Formula; Space group; Method; Calculated smallest direct gap [eV]
ordered Mg₀.₂₅Cd₀.₇₅O; P4̄3m, no. 215; DD-r2SCANH; 2.436